When BaAgGaSn₂ (space group I4mm) is calculated with r²SCAN, the resistivity ρ at 300 K is 23.0 μΩ cm. When Ti₃Cu₄Si₂ (space group P-62m) is calculated with GGA-PBEsol (remark: doubtful), the resistivity ρ at 300 K is 76.1 μΩ cm. We ran GGA-PBEsol on LaLu₂Zn (space group P4mm) (on the lattice of LaSc2Zn) and found that its resistivity ρ at 300 K is 59.0 μΩ cm. When SiWCN (space group P3m1) is calculated with GGA-PBEsol (remark: doubtful), the resistivity ρ at 300 K is 82.7 μΩ cm. We ran GGA-PBEsol on SrAg₂SnSi (space group I4mm) (on the lattice of SrMg2SnSi) and found that its resistivity ρ at 300 K is 18.8 μΩ cm. We ran GGA-PBEsol on ScCuZnAl (space group F-43m) and found that its resistivity ρ at 300 K is 10.2 μΩ cm. When Ta₂Ru (space group P-3m1) is calculated with GGA-PBEsol, the resistivity ρ at 300 K is 12.9 μΩ cm. When Mo2W5 (space group R-3m) is calculated with GGA-PBEsol, the resistivity ρ at 300 K is 5.7 μΩ cm.